scandium rhodium silicide (ScRh2Si) (I4/mmm), (100)-oriented surface, 6.2 Å film by r2SCAN → surface formation energy 1.76 J m⁻²
Ta2NbW3 (Cmmm), (010) surface, 6.8 Å film by HSE06 (remark: doubtful: it includes the strain energy of another functional's geometry) → surface formation energy 3.22 J m⁻²
ordered Mg0.25Zn0.75O (010) surface (P21/m), 4.5 Å film by r²SCAN+D3(BJ) → surface formation energy 2.31 J m⁻²
Ag2SiAs2 (110) surface (I-42d), 12.0 Å film by r²SCAN+D3(BJ)-ATM (remark: doubtful: it includes the strain energy of another functional's geometry) → surface formation energy 0.66 J m⁻²
scandium cobalt indium germanide (Sc3CoIn3Ge2) (P-62m), (10-10)-oriented surface, 12.1 Å film by LDA (remark: doubtful: it includes the strain energy of another functional's geometry) → surface formation energy 1.18 J m⁻²
TeO2 (010) surface (Fdd2), 10.6 Å film by r2SCAN → surface formation energy 0.48 J m⁻²
Ta-Sn compound TaSn2 (P6222), (11-20)-oriented surface, 6.2 Å film by SevenNet-0 (machine-learned potential) → surface formation energy 0.42 J m⁻²
Sc5As4Se (Immm), (010) surface, 10.8 Å film by r²SCAN+SOC (remark: doubtful: it includes the strain energy of another functional's geometry) → surface formation energy 0.69 J m⁻²
Ru-Co-Pt-Al compound RuCo2PtAl4 (R-3m), (11-20)-oriented surface, 10.3 Å film by HSE06 (remark: doubtful: it includes the strain energy of another functional's geometry) → surface formation energy 2.15 J m⁻²
Ti-Ir-Zn compound TiIrZn2 (P21/m), (100)-oriented surface, 9.9 Å film by rVV10 (remark: doubtful: it includes the strain energy of another functional's geometry) → surface formation energy 1.40 J m⁻²
Cs-Rb-Hg-Bi compound Cs2Rb2HgBi2 (R-3m), (11-20)-oriented surface, 6.4 Å film by HSE06 → surface formation energy 0.16 J m⁻²
Ta-Ni compound TaNi3 (R-3m), (0001)-oriented surface, 6.4 Å film by r2SCAN → surface formation energy 2.44 J m⁻²
Ca-Pt-Cd compound Ca2Pt2Cd (Immm), (010)-oriented surface, 5.8 Å film by r2SCAN → surface formation energy 1.06 J m⁻²
strontium lanthanum oxide (SrLaO4) (Cm), (010)-oriented surface, 4.1 Å film by PBEsol → surface formation energy 0.74 J m⁻²
Ti6C3O2 (C2/m), (110) surface, 13.0 Å film by TM (remark: doubtful: it includes the strain energy of another functional's geometry) → surface formation energy 3.07 J m⁻²
Hf-Cu-Zn compound Hf4CuZn (P4/mcc), (101)-oriented surface, 5.9 Å film by HSE06 (remark: doubtful: it includes the strain energy of another functional's geometry) → surface formation energy 1.86 J m⁻²
CuIn2AsSe2 (100) surface (I-4m2), 4.2 Å film by PET-MAD-S 1.6 (machine-learned potential) → surface formation energy 0.40 J m⁻²
bismuth gallium oxide (BiGaO3) (Pmc21), (010)-oriented surface, 17.6 Å film by MACE-MPA-0+D3(BJ) (machine-learned potential) → surface formation energy 1.05 J m⁻²
ordered CdS0.25Se0.5Te0.25 (100) surface (I-42m), 9.2 Å film by HISS (remark: doubtful: it includes the strain energy of another functional's geometry) → surface formation energy 0.76 J m⁻²
La-Co-Zn compound LaCo2Zn5 (Immm), (010)-oriented surface, 3.6 Å film by BEEF-vdW (remark: doubtful: it includes the strain energy of another functional's geometry) → surface formation energy 1.08 J m⁻²
Y3IrPd2Al3 (P-62m), (10-10) surface, 12.1 Å film by PET-OMAD-S (machine-learned potential) → surface formation energy 1.33 J m⁻²
Ti-Mn-Rh compound Ti4MnRh3 (P4/mmm), (110)-oriented surface, 6.3 Å film by r²SCAN+rVV10 → surface formation energy 2.54 J m⁻²
Sr-Pd-Ag compound Sr2PdAg (Fm-3m), (110)-oriented surface, 10.6 Å film by PBEsol → surface formation energy 0.57 J m⁻²
Fe-Co-Pt compound FeCo4Pt (P6/mmm), (10-10)-oriented surface, 10.4 Å film by EAM (force field) → surface formation energy 2.30 J m⁻²
UAl3 (Pm-3m), (111) surface, 4.9 Å film by MS-PBEl (remark: not the ground state; doubtful: it includes the strain energy of another functional's geometry) → surface formation energy 1.59 J m⁻²
Heusler ScPd2Al (110) surface (Fm-3m), 4.5 Å film by vdW-DF-cx (remark: doubtful: it includes the strain energy of another functional's geometry) → surface formation energy 1.62 J m⁻²
magnesium cadmium zinc sulfide (MgCdZnS3) (P63mc), (10-10)-oriented surface, 3.4 Å film by r²SCAN+SOC (remark: doubtful: it includes the strain energy of another functional's geometry) → surface formation energy 0.59 J m⁻²
barium magnesium oxide (Ba2MgO3) (C2/c), (001)-oriented surface, 6.2 Å film by r²SCAN+D3(BJ) → surface formation energy 0.94 J m⁻²
Tb-Ga compound TbGa2 (P6/mmm), (11-20)-oriented surface, 4.2 Å film by r2SCAN (remark: doubtful: the cell isn't fully relaxed) → surface formation energy 1.33 J m⁻²
Ti-Nb-V-Ir compound TiNbVIr (F-43m), (110)-oriented surface, 8.7 Å film by PBEsol → surface formation energy 2.69 J m⁻²
B11 TiAg (101) surface, 10.8 Å film by EAM (force field) → surface formation energy 1.26 J m⁻²
Pd-Ag compound Pd7Ag6 (R-3m), (10-11)-oriented surface, 13.3 Å film by PBEsol → surface formation energy 1.31 J m⁻²